Simulation summary

* C15 ThMg2: r²SCAN CIELAB lightness L* 91, a* -4, yellowness (b*) 3, C* 5
* Rb2CuCl5 in I4mm: r2SCAN+rVV10 magnitude of the Cu quadrupole coupling constant 89.2 MHz, highest pure quadrupole resonance frequency of copper 44.6 MHz
* Mg4PdGa in I422: r²SCAN stiffness matrix element C11 77.6 GPa, stiffness matrix element C12 69.0 GPa, stiffness matrix element C13 40.6 GPa, stiffness matrix element C33 120 GPa, stiffness matrix element C44 37.0 GPa, stiffness matrix element C66 37.0 GPa
* LaAg8Al4 in I4/mmm: r²SCAN heat of formation -0.22 eV per atom
* Mn3Pd4Al in I4/mmm: r²SCAN 3d-projected electron count per Mn site in the occupied bands 5.4, EF-referenced center of mass of the occupied Mn 3d partial DOS -3.46 eV, 4d-projected electron count per Pd site in the occupied bands 9.4, EF-referenced center of mass of the occupied Pd 4d partial DOS -3.64 eV, 3p-projected electron count per Al site in the occupied bands 2.4, EF-referenced center of mass of the occupied Al 3p partial DOS -3.86 eV
* Y5Cu3 in P-1: r²SCAN product of resistivity and electron mean free path along the least favourable axis 40.9 ×10⁻¹⁶ Ω m², transport spin polarization -10 %
* Cs4AgAuF in P21/m: r²SCAN DOS(EF) 0.68 per eV per atom
* LiCaGdS3 in C2/m: HSE calculated direct band gap 2.63 eV
* C12H11Br2NO4 in P-1: r2SCAN+rVV10 electron effective mass in a direction tilted 9 degrees from the c axis 3.6 m₀, effective mass of electrons at an angle of 11° to the normal of the (100) plane 14 m₀
* MgNb3Co8 in P3m1: r²SCAN EFG Vzz (Mg) 0.25 ×10²¹ V/m², asymmetry parameter of the electric field gradient at Mg 0.00, magnitude of the Mg quadrupole coupling constant 1.18 MHz, highest pure quadrupole resonance frequency of magnesium 0.355 MHz
* Na2O2 in P-62m: r2SCAN+SOC r2SCAN band gap with spin-orbit coupling 2.48 eV
* TiMnSi in Pnma: r²SCAN Mn–Si nearest-neighbor distance 2.40 Å, Ti–Si nearest-neighbor distance 2.60 Å
* Pd4Ag3Te in I4/mmm: r²SCAN Pd–Ag nearest-neighbor distance 2.78 Å, Pd–Te nearest-neighbor distance 2.78 Å
* WPt12Ga3 in P4/mmm: r²SCAN DOS(EF) 0.50 per eV per atom
* TiTe2 in R-3m: r2SCAN+rVV10 plasma frequency 2.66 eV, √⟨v_F²⟩ 4.30 ×10⁵ m/s, ρ0λ product 32.8 ×10⁻¹⁶ Ω m², smallest principal plasma frequency 0.82 eV, maximum Drude plasma frequency 3.20 eV, best-axis ρλ 23.1 ×10⁻¹⁶ Ω m²
* MnPtTeO6 in P-31c: HSE calculated Eg 3.48 eV
* C5H5ClN2 in P21/c: r2SCAN+rVV10 ⟨q_Bader⟩(C) 0.35 e, ⟨q_Bader⟩(H) 0.23 e, ⟨q_Bader⟩(N) -1.31 e, ⟨q_Bader⟩(Cl) -0.26 e
* V2O3(SeO3)2 in P21/c: r²SCAN stiffness matrix element C11 109 GPa, stiffness matrix element C12 52.9 GPa, stiffness matrix element C13 19.9 GPa, stiffness matrix element C22 122 GPa, stiffness matrix element C23 26.0 GPa, stiffness matrix element C33 43.5 GPa
* C14H8O4 in P21/c: HSE calculated direct band gap 2.49 eV, calculated band gap including spin-orbit coupling 2.43 eV
* Rb3Sm3ZrSe8 in R-3m: HSE (remark: 4f levels left out) calculated Eg 2.17 eV
* IrPtSi4 in I41/amd: r²SCAN compression modulus 184 GPa
* LaO(O2) in Cmcm: GW (G0W0 from r2SCAN) calculated direct band gap 1.69 eV, Z_VBM 0.64, QP renormalization factor Z_CBM 0.64
* SrAu2Ga2Sn in P-3m1, Mössbauer hyperfine parameters of 119Sn: r²SCAN Sn isomer shift δ (vs. CaSnO3 or SnO2) 2.45 mm/s
* TiCl4 in P21/c: r2SCAN+rVV10 shifted to the HSE06 gap optical absorption edge at 1 μm⁻¹ (direct transitions only) 4.66 eV, calculated absorption edge offset above Eg 0.03 eV, optical absorption edge at 10 μm⁻¹ (direct transitions only) 4.71 eV, absorption coefficient at 589 nm from direct transitions 0.00 per μm, ideal solar cell efficiency η (thickness L = 0.5 μm, direct absorption) 0.0 %
* Ag2Ga3 in Fdd2: r²SCAN mean Bader atomic volume of silver 19.4 Å^3, mean Bader atomic volume of gallium 17.1 Å^3
* Cs4NpBr7 in C2/m: r2SCAN+rVV10 Np–Br nearest-neighbor distance 2.84 Å, Cs–Br nearest-neighbor distance 3.47 Å
* La5IrIn2 in Pbam: r²SCAN modulus of rigidity 15.9 GPa, Young's modulus 42.7 GPa, Poisson's ratio ν 0.34, theoretical density 7.16 g/cm3, inverse volume compressibility 42.6 GPa, Ranganathan–Ostoja-Starzewski anisotropy index 1.6
* Ga5Al in P21/m: r²SCAN product of resistivity and electron mean free path along the least favourable axis 9.91 ×10⁻¹⁶ Ω m²
* Sr3ScZr2As6 in C2/m: r2SCAN+rVV10 heat of formation -1.38 eV per atom
* La2MnGa10 in I4/mmm: r²SCAN first-neighbor distance r(Ga–Ga) 2.45 Å, Mn–Ga nearest-neighbor distance 2.58 Å, La–Ga nearest-neighbor distance 3.24 Å
* brownmillerite-type Sr2Co2O5 in Ima2: r2SCAN+U DOS(EF) 0.31 per eV per atom
* Pd4Au3Bi in I4/mmm: r²SCAN EFG Vzz (Pd) 4.73 ×10²¹ V/m², asymmetry parameter of the electric field gradient at Pd 0.80, magnitude of the Pd quadrupole coupling constant 75.4 MHz, highest pure quadrupole resonance frequency of palladium 20.6 MHz, EFG Vzz (Bi) 12.0 ×10²¹ V/m², asymmetry parameter of the electric field gradient at Bi 0.00